First-principles data

[r²SCAN+rVV10] adsorbate-free Ir (111) facet, surface Ir atom (bonded to 9 Ir, and to I of the adsorbate; level with the adsorbate-free surface's top heavy atom; one of 6 alike) beside reacted TiI4 (split into I2Ti (on Ir) and 2 × I (on Ir)), areal coverage of 0.98 per square nanometer (remark: other products may be lower): shortest bond length Ir-Ir = 2.64 Å, longest bond length Ir-Ir = 2.77 Å, bond length Ir-I (to the adsorbate) = 2.73 Å